Computed values

Within r2SCAN, a neutral Y-on-Au antisite (Y_Au) in tetragonal YRhAu2 [I4/mmm] (36-atom supercell, referenced to the pure elements) is found to have a defect formation energy of -0.17 eV.
Within PBEsol, a neutral La-on-Na antisite (La_Na) (site 1 of 2) in monoclinic Na2LaSbTe4 [P2/m] (32-atom supercell) is found to have a calculated widest gap near the Fermi level of 1.079 eV and a calculated gap between filled and empty levels of 0.000 eV.